CeNiB4 (I4/mmm): theory against experiment

Lattice constant a
- lab: 7.626 Å (298 K)
- calculated, PBEsol: 7.544 Å
- calculated, r2SCAN: 7.599 Å

Lattice constant c
- lab: 8.6 Å (298 K)
- calculated, r2SCAN: 8.572 Å
- calculated, PBEsol: 8.53 Å